Computed values

Task: estimate the rev-vdW-DF2 result for the reaction Ru(EtCp)2* → Ru(cyclo[C(CH2CH3)CCHCHCH])(EtCp)* + H* on Ru(10-15) (remark: this method puts whole depositions too far uphill).
Answer: reaction energy (each species adsorbed separately) -2.31 eV

Q: What does RPBE//rev-vdW-DF2 give for the Mo(111)-mediated fragmentation of Al(CH<sub>3</sub>)* into Al* and CH<sub>3</sub>* (remark: this method puts whole depositions too far uphill)?
A: The reaction energy (each species adsorbed separately) is -0.09 eV.

Task: estimate the RPBE//rev-vdW-DF2 result for the reaction Ir(EtCp)(chd)* → Ir(cyclo[C(CHCH3)CHCHCHCH])(chd)* + H* on Ir(211) (chd: 1,3-cyclohexadiene) (remark: this method puts whole depositions too far uphill).
Answer: reaction energy (each species adsorbed separately) -1.09 eV

Q: What does r2SCAN+rVV10//rev-vdW-DF2 give for CH<sub>2</sub>CO* dissociation into CH<sub>2</sub>* and CO* on Rh(211) (remark: not checked against measurements; the slab's lower magnetic state isn't used)?
A: The reaction energy (each species adsorbed separately) is -0.59 eV.

Q: What does RPBE//rev-vdW-DF2 give for the reaction Al(C2H5)(EtCp)* → Al(EtCp)* + C2H5* on Al-terminated RuAl(100) (remark: this method puts whole depositions too far uphill)?
A: The reaction energy (each species adsorbed separately) is -0.01 eV.

Task: estimate the r2SCAN+rVV10//rev-vdW-DF2 result for the surface reaction Al(N(CH<sub>3</sub>)<sub>2</sub>)_ad → Al_ad + N(CH<sub>3</sub>)<sub>2</sub>_ad on the (110) facet of W (remark: this method puts whole depositions too far uphill).
Answer: reaction energy (each species adsorbed separately) -0.16 eV

Q: What does r2SCAN on r2SCAN+rVV10 geometries give for the reaction Hf-O + NH3 → Hf-NH2 + H-O of one molecule with one Hf-O bond in amorphous HfO2 (at one 3.55 Å bond picked for a low transition state, with the attacked Hf bonded to 6 O, and the leaving O to 3 Hf at angles of 85°, 95° and 126° to the bond) (remark: the same calculation in r2SCAN+rVV10 missed its lab check on reaction energies; a learned potential made the glass; other bonds change too; the search is unsure in glasses with a metal; the attacked bond doesn't fully break; counted from a lower form of the glass)?
A: The reaction energy (from the free gas and the empty glass, negative if favourable) is 0.66 eV.

Q: What does rev-vdW-DF2//r2SCAN+rVV10 give for the reaction Ti(NMe2)4 → Ti(NMe2)3* + NMe2* (Ti(NMe2)4 = tetrakis(dimethylamido)titanium) on clean Cu(111) surface (in-plane cell area 0.88 nm²) (remark: not checked against measurements)?
A: The reaction energy (from the separated reactants to the adsorbed products, with the surface annealed) is -0.81 eV.